Computed values

crystal; space group; case; measured; functional; remark; mean electron effective mass [m_e]
In₃GaAl₂N₆; P1; -; -; PBEsol; -; 0.12
Pb₆ZnSTe₆; R3m; -; -; r²SCAN; -; 0.20
Sr₂TaNO₃; Immm; at 2 GPa; -; r²SCAN; doubtful; 0.28
LiCd2GaTe4; I-42m; on the lattice of LiCd2InTe4; -; PBEsol; -; 0.11
AgCd2AlSe4; P1; P1 order with 58% unlike pairs; -; r²SCAN; -; 0.12
Li₂Ni₂TeO₆; C2/m; -; -; r²SCAN; not the ground state; 0.65
R-niobia; C2/m; +1.5% biaxial strain parallel to (100), zero out-of-plane strain; Nb2O5 (α): electron mass 4 m_e (oxygen-deficient, n-type, Seebeck effect); LDA; -; 0.72
PbCdF4; P4/mmm; at 10 GPa; -; r²SCAN; -; 0.46